{"formula": "trigonal GeSb4Te4", "sg": "No. 164", "case": "(10-10)-oriented surface, terminated by half a plane of GeTe2 over Sb2Te", "xc": "r²SCAN+rVV10", "surface formation energy [J m-2]": 0.50}
{"formula": "tetragonal TiZrPb2O6", "sg": "No. 107", "case": "Ti vacancy, in the growth that favours it most", "xc": "r²SCAN with HSE06 band edges", "defect formation energy E^f for a mid-gap Fermi level [eV]": 1.18}